Simulation summary

- Sc5Sn (Cmmm): r2SCAN elastic stiffness C44 50.6 GPa, elastic stiffness C55 60.9 GPa, elastic stiffness C66 52.2 GPa
- MgAgZnAl (F-43m): r2SCAN Im ε$_{inter}$ at ħω = 3 eV 7.5, Im ε$_{inter}$ at ħω = 5 eV 1.9
- PdGa$_2$ (#64): r2SCAN average partial charge on palladium by Bader partitioning -0.84 e, average partial charge on gallium by Bader partitioning 0.42 e
- Cu$_3$SbTe$_4$ (#121): r²SCAN+rVV10 (remark: metallic, and in good metals electrons carry most of the heat) B/G 2.72, longitudinal sound velocity v$_L$ 3.70 km/s, transverse speed of sound 1.84 km/s, mean sound velocity v$_m$ 2.06 km/s, Debye temperature 203 K, theoretical minimum κ$_L$ 0.45 W/(m·K)
- K$_2$NbSi$_6$O$_{15}$ (#2): r2SCAN volume per atom 13.7 Å^3/atom
- Fe$_3$Sn (#59): r2SCAN Fermi-level DOS including spin-orbit effects 0.53 per eV per atom
- Ca$_3$Mn$_2$W$_2$O$_{12}$ (#1): r²SCAN+U valence-band hole effective mass at an angle of 21° to a 2.9 m_0, hole mass 12° off the c-axis 6.3 m_0, hole effective mass at 21° from the normal to the ac plane 18 m_0
- Y2MgPt2 (P4/mbm): r2SCAN density of states at the Fermi energy 0.63 per eV per atom
- Sr$_2$Eu$_2$Sb$_2$O (#139): r²SCAN+rVV10 Eu–O nearest-neighbor distance 2.44 angstrom, Sr–O nearest-neighbor distance 2.87 angstrom, Sr–Sb nearest-neighbor distance 3.36 angstrom
- Sc3IrCu2 (P-3m1): r2SCAN mean Sc Bader volume 10.8 Å3, mean Ir Bader volume 28.5 Å3, mean Cu Bader volume 20.0 Å3
- Sc$_2$HgTl (#225): r2SCAN Sc–Hg nearest-neighbor distance 3.06 angstrom, Sc–Tl nearest-neighbor distance 3.06 angstrom
- Ti$_5$Ta$_4$Nb (#12): r2SCAN volume per atom 17.7 Å^3/atom
- NaSrTmCl6 (P-31c): r²SCAN+rVV10 Na-site V$_{zz}$ 0.184 ×10²¹ V/m², EFG asymmetry (Na) 0.00, absolute value of the nuclear quadrupole coupling constant of sodium 0.463 MHz, highest zero-field quadrupole resonance frequency of the Na nuclei 0.232 MHz, Sr-site V$_{zz}$ 3.12 ×10²¹ V/m², EFG asymmetry (Sr) 0.00
- PtGe$_2$ (#14): r2SCAN Pt–Ge nearest-neighbor distance 2.49 angstrom
- Au$_5$GaSb (#123): r2SCAN mean Au Bader volume 20.3 Å3, mean Ga Bader volume 13.1 Å3, mean Sb Bader volume 22.5 Å3
- ScMnPdPt (#47): r2SCAN absolute value of the nuclear quadrupole coupling constant of manganese 15.3 MHz, highest zero-field quadrupole resonance frequency of the Mn nuclei 4.20 MHz, Pd-site V$_{zz}$ -6.95 ×10²¹ V/m², EFG asymmetry (Pd) 0.40, absolute value of the nuclear quadrupole coupling constant of palladium 111 MHz, highest zero-field quadrupole resonance frequency of the Pd nuclei 32.3 MHz